compound	symmetry	case	functional	remark	result
SiH₂/Si(100) adsorption system, bare p(2×2) substrate with buckled dimers	-	coverage 0.85 × 10¹⁴ cm⁻², molecular state	ωB97M-V//r2SCAN+rVV10	the same calculation in r2SCAN+rVV10 missed its lab check	E_ads (negative for stable adsorption) -3.37 eV
Zr₂PbC	#194	r2SCAN-relaxed structure	PBEsol	-	ρ₀λ product along a (constant mean free path approximation) 11.0 ×10⁻¹⁶ Ω m²; resistivity–mean free path product for transport along c, constant-λ approximation 33.6 ×10⁻¹⁶ Ω m²; resistivity × mean free path (constant MFP, based on direction-averaged conductivity) 14.2 ×10⁻¹⁶ Ω m²
clean RuAl(110)	-	C atom (bonded to 3 H and C; C-C 1.53 Å; one of 2 alike) of intact adsorbed GaEt3, areal coverage of 1.00 per square nanometer	PBEsol ΔSCF on r2SCAN+rVV10 geometries	its lab check passed, but had no case like this; partly dissociated, with a bond stretched by over 18%; at best metastable, as a reacted form is lower	Fermi-referenced C 1s XPS binding energy calibrated to a single measured peak 284.55 eV
NiPdP	P-62m	-	r²SCAN	-	lattice constant a 5.979 Å; lattice parameter c 3.627 Å
amorphous InGaZnO4	-	In atom (bonded to 5 O; 3.28 Å from the defect) at interstitial H (charge -1; as a hydroxyl; nearest metals Ga at 2.5 Å, In at 2.6 Å, Zn at 2.8 Å, Zn at 2.9 Å and In at 3.1 Å)	r²SCAN	not checked against measurements; a learned potential made the glass; it may ionize in a larger cell; metals trap two of the electrons, and in HSE06 such forms are almost never as stable as charge +1; without the cell's charged background, about 0.2 eV higher per unit of positive charge; with the core hole its sign may differ	initial-state In 1s core-level binding energy shift relative to the In average in the defect-free film -0.15 eV; In 1s binding energy shift without final-state effects, relative to the same atom in the absence of the defect 0.18 eV
amorphous In-Zn-O with In:Zn = 1:1	-	O atom (bonded to 2 In and 2 Zn; 2.83 Å from the defect) at an O vacancy holding one H (charge +1; as H on metal; the missing O was bonded to 3 In and 1 Zn; nearest metals In at 2.0 Å, In at 2.3 Å, In at 2.5 Å, Zn at 2.6 Å and Zn at 2.6 Å)	r²SCAN	not checked against measurements; a learned potential made the glass; without the cell's charged background, about 0.2 eV higher per unit of positive charge; with the core hole its sign may differ	initial-state O 1s core-level binding energy shift relative to the O average in the defect-free film 0.27 eV; O 1s binding energy shift without final-state effects, relative to the same atom in the absence of the defect 0.04 eV
gas-phase dissociative ionization e⁻ + Ga(MeCp)Me2 → GaMe2 + MeCp⁺ + 2 e⁻	-	-	B2GP-PLYP-D3(BJ)//ωB97X-D3(BJ)	not checked against measurements; a ground state's spin is unsure	thermochemical reaction threshold ΔE(0 K) 10.89 eV
electron-induced loss of a singly charged bromine cation from gas-phase RhOBr₂ leaving neutral RhOBr and 2 free electrons	-	-	B2GP-PLYP-D3(BJ)//ωB97X-D3(BJ)	not checked against measurements	thermochemical reaction threshold ΔE(0 K) 14.26 eV
CHC adsorbate on a Si/Ti-terminated (131) slab of C54-type TiSi₂ (bulk axes a < b < c)	-	-	optB88-vdW//rev-vdW-DF2	the same calculation in rev-vdW-DF2 missed its lab check	formation energy (reference species: CH₄(g), H₂(g)) 2.45 eV
Rh(CO)(ads) on AlCl-precovered Rh(111) with an AlCl areal density of 9.9 × 10^14 cm⁻²	-	surface cell area 1.01 nm²	RPBE//rev-vdW-DF2	the same calculation in rev-vdW-DF2 missed its lab check on clean surfaces; the surface itself rearranges; the layer rearranges into a higher form than its reference, and a lower one may exist	energy of formation from Rh(s), CH₄(g), H₂O(g) and H₂(g) 2.15 eV; change in adsorption energy relative to the clean surface (positive = weaker binding) -0.10 eV
Ru	#194	cleavage along a (0001) plane doped with Cu at Ru sites, Cu coverage 3.95 atoms nm⁻² or 1 per 4 primitive 1×1 cells, no net cell charge, cleavage through a 2.13 Å interlayer gap	r²SCAN	-	rigid decohesion energy at an opening of 2.2 Å 4.776 J/m^2; unrelaxed W_sep at large separation 5.233 J/m^2
gaseous PFCl2	-	name: dichlorofluorophosphine	PBE0-D3(BJ)//ωB97X-D3(BJ)	not checked against measurements	adiabatic IP 9.99 eV; EA_ad 1.19 eV; vertical electron detachment energy of the anion 3.63 eV
bond scission of adsorbed AlBr₃ that gives AlBr₂* and Br* on molybdenum (110)	-	-	harmonic transition-state theory on RPBE//rev-vdW-DF2	the barrier may be too low, as DFT didn't follow the whole path; no saddle, as the path falls straight to the products; a reactant or product has no intact minimum	300 °C reverse rate constant per site at unit coverages, log10(k/s⁻¹) 8.2
vacancy of Se beside a vacancy of Se across the layer in free-standing monolayer GeSe (puckered)	-	-	r2SCAN+rVV10	the same atoms are lower as another defect; an unsure charge correction; such values missed their lab check	(−1/−2) CTL above the VBM 1.82 eV; (−1/−2) CTL below the CBM -0.21 eV; vacuum-referenced (-1/-2) charge transition level -3.17 eV
hydroxylated monoclinic ZrO2(-111), with 4.5 bridging OH per nm²	-	reaction O-H* + ZrCp(NMe2)3 → O-Zr(C5H5)(NMe2)2* + HNMe2 (first ligand exchange), 1.33 nm² cell	r2SCAN+rVV10	a more strongly bound state lies off this path	ΔZPE_ads before reaction 0.03 eV
C₂H₅* → CH₃* + CH₂* on Ni-terminated δ-Ni₂Si(100) (b < a < c)	-	-	harmonic transition-state theory on rev-vdW-DF2	this method missed its lab check on barriers	200 °C forward rate constant, log10(k/s⁻¹) 3.1; 300 °C forward rate constant, log10(k/s⁻¹) 4.9; 400 °C forward rate constant, log10(k/s⁻¹) 6.2; 300 °C reverse rate constant per site at unit coverages, log10(k/s⁻¹) 8.0